Calculated properties

We ran r²SCAN+U on monoclinic Fe1 K3 O3 (C2/m) and found that its computed Eg^dir is 2.69 eV.

When Ba3Sc4O9 (R-3m) is calculated with HSE06, the computed band gap is 4.98 eV.

When cubic Ni3 Sb4 Zr3 (I-43d) (non-spin-polarized) is calculated with r2SCAN, the formation energy per atom is -0.72 eV atom⁻¹.

We ran r2SCAN on orthorhombic Dy1 Fe6 Ga6 (Immm) and found that its mean atomic volume is 14.2 Å³/atom.

When the (10-10) surface of Ti5TaOs4 (R-3m) is calculated with r2SCAN, the E_vac − EF is 3.86 eV.

When ZnAl2O4 spinel (Fd-3m) (bands: hse06, direction: fastest, kelvin: 300, field: 100, length: 50) is calculated with ensemble Monte Carlo (on r²SCAN's valleys corrected by HSE06), the electron peak velocity v_peak is 2.49 10⁷ cm/s, the v_drift (electrons, F = 100 kV/cm) is 1.22 10⁷ cm/s and the average electron velocity over the first 50 nm at 100 kV/cm is 1.15 10⁷ cm/s.

When hexagonal Ba1 Bi1 Na1 (P-62m) is calculated with r2SCAN, the magnetization M is 0.00 μB/atom.

When rhombohedral Sb1 Si1 Te3 (R-3) is calculated with r²SCAN+rVV10, the ρ_calc is 5.46 g cm⁻³, the E_hull (compound itself excluded from the hull) is -25 meV per atom and the E_coh is 3.16 eV atom⁻¹.